[PBEsol on HSE06 geometries] monoclinic HfO2, hafnium vacancy (VHf), charge -3, spin 1/2, about C1 symmetry, nucleus: Hf with 7 O at 1.95 to 2.28 Å, 4.65 Å from the atom with the most spin (remark: this charge is never the stable one; the isotropic part lacks core polarization): ¹⁷⁷Hf isotropic hyperfine parameter a_iso = 2.27 MHz, ¹⁷⁷Hf anisotropic hyperfine parameter b (A∥ = a + 2b) = 0.47 MHz